Computed values

La<sub>4</sub>PSe<sub>2</sub>S (I4/mmm) by r2SCAN → DOS within ~0.4 eV of E<sub>F</sub> 0.492 states/eV per atom, Hill shear modulus 42.02 GPa, Hill Young's modulus E<sub>H</sub> 106.5 GPa, C<sub>11</sub> 185.3 GPa, C<sub>12</sub> 22.84 GPa, C<sub>13</sub> 23.06 GPa
NbZrB<sub>2</sub> (C2), substitutional C on the B site (9-fold site), sublattice concentration 1/14 by HSE06 → DOS within ~0.4 eV of E<sub>F</sub> 0.252 states/eV per atom
Hf<sub>4</sub>C<sub>3</sub>S (R-3m) by rev-vdW-DF2 → DOS within ~0.4 eV of E<sub>F</sub> 0.316 states/eV per atom
Mn<sub>3</sub>CrV<sub>4</sub> (P4/mmm), substitutional W on the Cr site, sublattice concentration 1/4 by r2SCAN (remark: doubtful: the average over energy may be far from the value at the Fermi level itself, and can even change the other way) → DOS within ~0.4 eV of E<sub>F</sub> 0.519 states/eV per atom